Task: estimate the DFT (PBEsol) result for Ca:HfO2 in the non-polar Pbcn phase, with Ca on 3.12% of cation sites and compensating V_O on 1.56% of O sites (zero stress, one Hf31CaO63 special quasirandom structure (SQS)) (remark: not checked against measurements).
Answer: shortest axis of the pseudocubic unit cell 4.923 Å, second-longest pseudocubic lattice parameter 5.207 Å and longest cell edge in the pseudocubic setting 5.693 Å

Task: estimate the HSE06 hybrid DFT result for an O vacancy with added N near the interface of amorphous Al2O3 on amorphous InGaZnO4 (6.4 Å into the amorphous InGaZnO4 from interface 1) (remark: one site in one model; the defect moves or rebonds away from this site; a lower structure may be missing; the passivant doesn't stay bonded at the defect; includes a wider rearrangement of the stack; not checked against measurements).
Answer: energy required to remove the N atom to a free atom, with the Fermi level at the VBM of amorphous InGaZnO4 5.57 eV